Computed values

## hexagonal magnesium boronitride
r2SCAN results
bulk modulus K: 108 GPa

## V<sub>2</sub>InLi<sub>3</sub>O<sub>8</sub> (space group P4<sub>3</sub>32)
r2SCAN results
bulk modulus K: 98 GPa

## Mn<sub>3</sub>Se<sub>4</sub>O<sub>12</sub> (space group P-1)
r²SCAN+U+rVV10 results
bulk modulus K: 29 GPa

## GaBiY<sub>2</sub>O<sub>7</sub> (space group Imma)
r2SCAN results
bulk modulus K: 175 GPa

## Zr<sub>2</sub>Si<sub>2</sub>AsTe (space group P4/nmm)
r2SCAN results
bulk modulus K: 102 GPa

## Ni<sub>13</sub>Zn<sub>14</sub>Li<sub>3</sub>Si<sub>2</sub>O<sub>32</sub> (space group C2/m)
r²SCAN+U results
bulk modulus K: 183 GPa

## Cs<sub>2</sub>Rb<sub>2</sub>Ge<sub>4</sub>Ta<sub>2</sub>O<sub>15</sub> (space group C2)
PBEsol results
bulk modulus K: 47 GPa

## PtNiW (space group Imm2)
r2SCAN results
bulk modulus K: 297 GPa

## SnOHF (space group P2<sub>1</sub>2<sub>1</sub>2<sub>1</sub>)
r²SCAN+rVV10 results
bulk modulus K: 15 GPa

## In<sub>2</sub>CdSe<sub>2</sub>S<sub>2</sub> (space group F-43m)
r2SCAN results
bulk modulus K: 66 GPa

## Ta<sub>3</sub>Ti<sub>10</sub>Sc<sub>3</sub>Zn<sub>8</sub>O<sub>40</sub> (space group Pm)
r2SCAN results
bulk modulus K: 180 GPa

## Al<sub>3</sub>Pt<sub>17</sub>Fe<sub>10</sub> (space group P2/m)
r2SCAN results
bulk modulus K: 217 GPa